Simulation summary

| formula | space group | case | theory | result |
|---|---|---|---|---|
| Al₃BNP₃ | Cm, no. 8 | S atom occupying a N lattice site (S_{N}), with 16.7% sulfur | r²SCAN+D3(BJ)-ATM | calculated largest spacing between adjacent energy levels near the Fermi level 0.729 eV; calculated gap between the highest occupied and lowest unoccupied levels 0.000 eV |
| SiSSe | P-1 | As substituting for S, 1 in 12 | HSE06+D3(BJ) | calculated gap between the highest occupied and lowest unoccupied levels 1.679 eV; net spin magnetisation per cell 1 μ_B; largest atomic spin magnetic moment 0.394 μ_B |